ordered Ta<sub>0.5</sub>Nb<sub>0.5</sub>As<sub>0.5</sub>P<sub>0.5</sub> (Imm2), +1% biaxial strain in the (100) plane
functional: PBEsol
E<sub>strained</sub> − E<sub>unstrained</sub>: 3.141 meV/atom
⟨σ<sub>∥</sub>⟩ (tension positive): 3.077 GPa

Ga<sub>2</sub>InO<sub>6</sub>Sc (R3), +2.4% biaxial strain in the (0001) plane
functional: PBE
E<sub>strained</sub> − E<sub>unstrained</sub>: 13.53 meV/atom
⟨σ<sub>∥</sub>⟩ (tension positive): 8.025 GPa